orthorhombic CuGa₂AsSe₂ [Cmc2₁] / r²SCAN / minimum copper–arsenic bond distance d_min 2.34 Å / minimum gallium–arsenic bond distance d_min 2.37 Å / minimum copper–selenium bond distance d_min 2.45 Å